1. monoclinic Cu2SnS3, I substitutional on S (I_S) (site 3 of 3), site fraction 1/18: r²SCAN+D3(BJ)-ATM substitution energy 1.02 eV
2. monoclinic ordered InSn0.5Ge0.5Te2 (P2/m): DFT (r2SCAN) length of lattice vector a 7.562 Å, b 4.397 Å, lattice constant c 7.598 Å
3. ScZr5Rh6 (Cmmm), (010) surface, 6.9 Å film: MACE-MPA-0 (machine-learned potential) surface energy σ 1.44 J/m2
4. (100)-oriented tetragonal ordered In0.8Ga0.2As surface (I-4m2), d_slab = 8.5 Å: HISS (remark: doubtful: it includes the strain energy of another functional's geometry) surface energy σ 0.61 J/m2
5. (010)-oriented monoclinic Bi1 F1 O2 Pb1 surface (P21/m), d_slab = 7.7 Å: DFT (LDA) (remark: doubtful: it includes the strain energy of another functional's geometry) surface energy σ 0.47 J/m2
6. hexagonal Ga1 Si1 Sr1 (P-6m2), Ge substitutional on Ga (Ge_Ga), site fraction 1/8: hybrid DFT (HSE06) substitution energy 0.52 eV
7. trigonal C1 Hf2 N2 Ti1 (P-3m1), Nb substitutional on Hf (Nb_Hf), site fraction 1/8: DFT (r2SCAN) length of lattice vector a 3.165 Å, lattice constant c 7.679 Å, average distance from the dopant site to its 6 nearest neighbors 2.256 Å, lattice volume change on a per-atom basis -0.773 %
8. (110)-oriented tetragonal Co1 Ir4 surface (I4/m), d_slab = 12.6 Å: DFT-PBEsol N(E) within ~0.2 eV of EF 1.240 states/eV per atom, spin polarization around the Fermi energy -15.24 %, maximum atom-resolved spin moment 1.270 μB
9. LiNiH3 (R-3m): WC calculated bandgap energy 0.00 eV
10. Ga2NP (Pmc21), (110) surface, 15.2 Å film: DFT (LDA) ionization energy 5.43 eV
11. orthorhombic Cu3 O3 S2 Sr2 (Imm2): DFT-PBEsol V/N 15.3 Å3/atom
12. orthorhombic Ca1 Ge1 O4 Sr1 (Cmcm): TASK me* 0.48 m₀
13. Sr8Ir4Co3Pt (R3m): SevenNet-l3i5 (machine-learned potential) formation energy -0.21 eV atom⁻¹
14. SbTeI (C2/m), S substituting for Te, 1 in 12: SevenNet-0+D3(BJ) (machine-learned potential) substitution energy -0.35 eV
15. (11-20)-oriented rhombohedral Al3 As5 B1 In1 surface (R3m), d_slab = 7.9 Å: DFT-PBEsol E_vac − E_CBM 4.24 eV
16. (010)-oriented monoclinic Al2 Ga1 N3 surface (Cc), d_slab = 4.7 Å: SevenNet-0 (machine-learned potential) surface energy σ 1.94 J/m2